Computed values

Task: estimate the r2SCAN result for the (110) surface plane of tetragonal Mg2Rh in I4/mmm, No. 139 (thickness t = 11.2 Å) (remark: doubtful).
Answer: mean density of states in a window of roughly ±0.2 eV centred on EF 0.448 states/eV per atom

Task: estimate the HSE06 result for the (11-20) surface plane of hexagonal CMo2Ta in P63/mmc, No. 194 (thickness t = 6.0 Å) (remark: doubtful: the cells may differ in a second way, such as a distortion that only some of them made, so their differences needn't come from the stated change).
Answer: mean density of states in a window of roughly ±0.2 eV centred on EF 0.470 states/eV per atom

Q: What does PBEsol give for the (110) surface plane of tetragonal Al4NiRh5 in P4/mmm, No. 123 (thickness t = 4.2 Å) (remark: doubtful)?
A: The mean density of states in a window of roughly ±0.2 eV centred on EF is 0.773 states/eV per atom and the DOS spin polarization near EF is -12.01 %.

Task: estimate the HSE06 result for the (110) surface plane of tetragonal Mo4V5 in I4/mmm, No. 139 (thickness t = 12.9 Å).
Answer: mean density of states in a window of roughly ±0.2 eV centred on EF 0.738 states/eV per atom

Task: estimate the LDA (VWN) result for the (100) surface plane of tetragonal Bi3La in I4/mmm, No. 139 (thickness t = 11.8 Å).
Answer: mean density of states in a window of roughly ±0.2 eV centred on EF 0.628 states/eV per atom

Task: estimate the HSE06 result for YRh2PdGa4 in R-3m.
Answer: mean density of states in a window of roughly ±0.2 eV centred on EF 0.339 states/eV per atom

Q: What does r2SCAN+rVV10 give for the (10-10) surface plane of hexagonal Ni2PtZn3Zr3 in P-62m, No. 189 (thickness t = 12.0 Å)?
A: The mean density of states in a window of roughly ±0.2 eV centred on EF is 0.713 states/eV per atom.

Q: What does WC give for a (110) slab of AsB (roughly 12 Å in thickness, outermost As sites occupied by Sb)?
A: The mean density of states in a window of roughly ±0.2 eV centred on EF is 0.062 states/eV per atom.

Q: What does WC give for the (0001) surface plane of rhombohedral Pd2SnTi2 in R-3m, No. 166 (thickness t = 4.7 Å)?
A: The mean density of states in a window of roughly ±0.2 eV centred on EF is 1.007 states/eV per atom, the DOS spin polarization near EF is 28.34 % and the highest spin moment of any atom is 0.428 μB.

Q: What does LDA give for a 2D form of monoclinic Nb2S4Se2W in Cm, No. 8 (layer count 1)?
A: The mean density of states in a window of roughly ±0.2 eV centred on EF is 0.672 states/eV per atom.

Task: estimate the HSE06 result for the (11-20) surface plane of monoclinic Al5Co2Ni2Ru in Cm, No. 8 (thickness t = 6.1 Å).
Answer: mean density of states in a window of roughly ±0.2 eV centred on EF 0.249 states/eV per atom, DOS spin polarization near EF 4.15 % and highest spin moment of any atom 1.683 μB

Q: What does r2SCAN+D3(BJ)-ATM give for the (11-20) surface plane of hexagonal CMoNbRu in P-6m2, No. 187 (thickness t = 7.5 Å)?
A: The mean density of states in a window of roughly ±0.2 eV centred on EF is 0.669 states/eV per atom.

Q: What does PBEsol give for the (010) surface of YbPtGe in Pnma (8.7 Å film) (remark: doubtful)?
A: The mean density of states in a window of roughly ±0.2 eV centred on EF is 2.589 states/eV per atom.

Q: What does MS0 give for ScPt2Si2 in P4/nmm?
A: The mean density of states in a window of roughly ±0.2 eV centred on EF is 0.459 states/eV per atom.

Task: estimate the HSE06 result for tetragonal CuGeTi in I4/mmm, No. 139.
Answer: mean density of states in a window of roughly ±0.2 eV centred on EF 0.247 states/eV per atom

Task: estimate the r2SCAN+SOC result for the (101) surface plane of tetragonal Ir5ScTi4 in P4/mmm, No. 123 (thickness t = 8.7 Å) (remark: doubtful).
Answer: mean density of states in a window of roughly ±0.2 eV centred on EF 0.675 states/eV per atom

Task: estimate the PBEsol result for the (100) surface plane of tetragonal GeScTe in P4/nmm, No. 129 (thickness t = 13.4 Å).
Answer: mean density of states in a window of roughly ±0.2 eV centred on EF 0.547 states/eV per atom

Task: estimate the HISS result for the (10-10) surface plane of hexagonal Cu3Mg2P in P63/mmc, No. 194 (thickness t = 8.6 Å).
Answer: mean density of states in a window of roughly ±0.2 eV centred on EF 0.091 states/eV per atom

Task: estimate the PBEsol result for the (11-20) surface plane of rhombohedral GaNTi2 in R3m, No. 160 (thickness t = 8.9 Å).
Answer: mean density of states in a window of roughly ±0.2 eV centred on EF 0.614 states/eV per atom

Task: estimate the HSE12 result for the (10-10) surface plane of hexagonal GaHf2N in P63/mmc, No. 194 (thickness t = 8.3 Å).
Answer: mean density of states in a window of roughly ±0.2 eV centred on EF 0.316 states/eV per atom

Task: estimate the HISS result for the (100) surface plane of tetragonal CuFePd2 in I4/mmm, No. 139 (thickness t = 9.7 Å) (remark: doubtful: the cells may be in different spin or electronic states, so their differences needn't come from the stated change).
Answer: mean density of states in a window of roughly ±0.2 eV centred on EF 0.200 states/eV per atom, DOS spin polarization near EF -15.76 % and highest spin moment of any atom 3.663 μB

Task: estimate the LDA result for a (11-20) slab of AuGaZr (roughly 9 Å in thickness, outermost Au sites occupied by Ag).
Answer: mean density of states in a window of roughly ±0.2 eV centred on EF 0.968 states/eV per atom

Task: estimate the r2SCAN+D3(BJ)-ATM+SOC result for tetragonal BaGePRh2 in I4mm, No. 107.
Answer: mean density of states in a window of roughly ±0.2 eV centred on EF 0.378 states/eV per atom

Task: estimate the HSE12s result for the (100) surface of BaPdGe3 in I4mm (4.5 Å film).
Answer: mean density of states in a window of roughly ±0.2 eV centred on EF 0.491 states/eV per atom